First-principles data

With r²SCAN, we obtain for the (10-10) surface of Fe6SiGe2 (P-62m) (22.3 Å film) a surface energy of 1.69 J/m2.